DFT results

According to r2SCAN+rVV10, Zr4CsN5 in P-6m2, #187 has a formation energy per atom of -1.6 eV atom⁻¹.